We ran transition-state theory on ωB97M-V//r2SCAN+rVV10 on the reaction Ru(tmm)(CO)3 → Ru(tmm)(CO)2* + CO (Ru(tmm)(CO)3 = tricarbonyl(trimethylenemethane)ruthenium) at a full inhibitor layer of butanethiol (bound by BuSH + F* → C4H9S* + HF; 4.2 per nm²) on amorphous HfO2 with a surface F density of 6.7 nm⁻² (1.19 nm² slab cell, gas phase at 10 Pa) (remark: not checked against measurements; a higher saddle may lie on the way; a surface atom is drawn up, over an unknown barrier; an unconfirmed saddle; one patch of a glass that a learned potential made; the slab has a lower form; with estimated vibrations) and found that its log10(net TOF / s⁻¹) at 150 °C, without competing reactions is -29.3, its log10(net TOF / s⁻¹) at 250 °C, without competing reactions is -23.9 and its log10(net TOF / s⁻¹) at 350 °C, without competing reactions is -20.2.
We ran transition-state theory on rev-vdW-DF2//r2SCAN+rVV10 on the reaction MoO2Cl2 → MoO2Cl* + Cl* at a full inhibitor layer of 1,2-ethanedithiol (bound by ethanedithiol → C2H5S2* + ½ H2; 3.4 per nm²) on clean TiN(100) (1.78 nm² slab cell, gas phase at 10 Pa) (remark: not checked against measurements; from a constrained structure, not a true saddle; the inhibitors move aside, over an unknown barrier; the product can fall back, so it assumes a further step that takes 1 s; the reference layer relaxed to a lower form; with estimated vibrations) and found that its log10(net TOF / s⁻¹) at 250 °C, without competing reactions is -7.3, its log10(net TOF / s⁻¹) at 400 °C, without competing reactions is -8.1 and its log10(net TOF / s⁻¹) at 550 °C, without competing reactions is -9.2.
We ran transition-state theory on rev-vdW-DF2//r2SCAN+rVV10 on the reaction O-[C5H10F3Si]* + HfCl4 → O-HfCl3* + [C5H10F3Si]Cl at a full inhibitor layer of (dimethylamino)dimethyl(3,3,3-trifluoropropyl)silane (bound by SiMe2(C2H4CF3)(NMe2) + H* → SiC5H10F3* + C2H7N; 2.1 per nm²) on amorphous SiO2 with 4.1 OH per nm² (1.45 nm² cell, gas at 10 Pa) (remark: not checked against measurements; one patch of a glass that a learned potential made; the slab has a lower form; with estimated vibrations) and found that its log10(net TOF / s⁻¹) at 150 °C, without competing reactions is -19.5, its log10(net TOF / s⁻¹) at 250 °C, without competing reactions is -15.8 and its log10(net TOF / s⁻¹) at 350 °C, without competing reactions is -13.3.
When the reaction AlEt3 → AlEt2* + Et* (AlEt3 = triethylaluminium) at a full inhibitor layer of aniline (bound by aniline → C6H6N* + ½ H2; 5.4 per nm²) on clean Cu(111) (1.48 nm² slab cell, gas phase at 10 Pa) is calculated with transition-state theory on optB88-vdW//r2SCAN+rVV10 (remark: not checked against measurements; a structure isn't fully relaxed; a surface atom is drawn up, over an unknown barrier; an inhibitor lifts off the surface, over an unknown barrier; from a constrained structure, not a true saddle; includes a rearrangement of the surface; the final products' energy is unknown; the inhibitors move aside, over an unknown barrier; with estimated vibrations), the log10(net TOF / s⁻¹) at 150 °C, without competing reactions is -39.8, the log10(net TOF / s⁻¹) at 250 °C, without competing reactions is -32.5 and the log10(net TOF / s⁻¹) at 350 °C, without competing reactions is -27.6.
We ran transition-state theory on rev-vdW-DF2//r2SCAN+rVV10 on the reaction MoO2(acac)2 → MoO(acac)2* + O* (MoO2(acac)2 = bis(acetylacetonato)dioxomolybdenum) at a full inhibitor layer of aniline (bound by aniline → C6H6N* + ½ H2; 2.7 per nm²) on clean W(110) (1.48 nm² slab cell, gas phase at 10 Pa) (remark: not checked against measurements; a higher saddle may lie on the way; from a constrained structure, not a true saddle; the product can fall back, so it assumes a further step that takes 1 s; with estimated vibrations) and found that its log10(net TOF / s⁻¹) at 150 °C, without competing reactions is -1.6, its log10(net TOF / s⁻¹) at 250 °C, without competing reactions is -1.4 and its log10(net TOF / s⁻¹) at 350 °C, without competing reactions is -1.3.
When the reaction [C4H11O3Si]H* + Ru(EtCp)2 → [C4H11O3Si]Ru(EtCp)* + EtCpH (Ru(EtCp)2 = bis(ethylcyclopentadienyl)ruthenium) at a full inhibitor layer of butyltrihydroxysilane (bound by Si(nBu)(OH)3 → SiC4H11O3* + ½ H2; 5.1 per nm²) on clean Ru(0001) (1.57 nm² slab cell, gas phase at 10 Pa) is calculated with transition-state theory on rev-vdW-DF2//r2SCAN+rVV10 (remark: not checked against measurements; from a constrained structure, not a true saddle; the final products' energy is unknown; with estimated vibrations), the log10(net TOF / s⁻¹) at 150 °C, without competing reactions is -53.7, the log10(net TOF / s⁻¹) at 250 °C, without competing reactions is -43.8 and the log10(net TOF / s⁻¹) at 350 °C, without competing reactions is -37.0.
When the reaction O-[C6H12BO2]* + MoO2Cl2 → O-MoOCl2(O[C6H12BO2])* at a full inhibitor layer of pinacolborane (bound by HBpin + H* → BC6H12O2* + H2; 2.7 per nm²), less one molecule per cell, on amorphous Al2O3 surface bearing 7.2 OH groups per nm² (1.11 nm² slab cell, gas phase at 10 Pa) is calculated with transition-state theory on HSE06-D3(BJ)//r2SCAN+rVV10 (remark: not checked against measurements; one patch of a glass that a learned potential made; the product can fall back, so it assumes a further step that takes 1 s; the slab has a lower form; with estimated vibrations), the log10(net TOF / s⁻¹) at 250 °C, without competing reactions is -12.8, the log10(net TOF / s⁻¹) at 400 °C, without competing reactions is -12.0 and the log10(net TOF / s⁻¹) at 550 °C, without competing reactions is -12.5.
We ran transition-state theory on HSE06-D3(BJ)//r2SCAN+rVV10 on the reaction O-H* + RuO4 → O-RuO3(OH)* on hydroxylated rutile SnO2(110), with 4.7 terminal OH and 4.7 bridging OH per nm² (1.29 nm² cell, gas at 10 Pa) (remark: r2SCAN+rVV10 missed its lab check on sticking probabilities; includes a surface proton's move; sensitive to the slab's thickness; the product can fall back, so it assumes a further step that takes 1 s; the product is barely a minimum) and found that its log10(net TOF / s⁻¹) at 150 °C, without competing reactions is -22.2, its log10(net TOF / s⁻¹) at 250 °C, without competing reactions is -20.5, its log10(net TOF / s⁻¹) at 350 °C, without competing reactions is -19.3 and its log10(net TOF / s⁻¹) at 450 °C, without competing reactions is -18.4.
We ran transition-state theory on optB88-vdW//r2SCAN+rVV10 on the reaction MoF6 → MoF4* + F* + F* at a full inhibitor layer of aniline (bound by aniline → C6H6N* + ½ H2; 2.6 per nm²), less one molecule per cell, on clean Mo(110) (1.54 nm² slab cell, gas phase at 10 Pa) (remark: not checked against measurements; from a constrained structure, not a true saddle; with estimated vibrations) and found that its log10(net TOF / s⁻¹) at 250 °C, without competing reactions is 4.2, its log10(net TOF / s⁻¹) at 400 °C, without competing reactions is 4.1 and its log10(net TOF / s⁻¹) at 550 °C, without competing reactions is 4.1.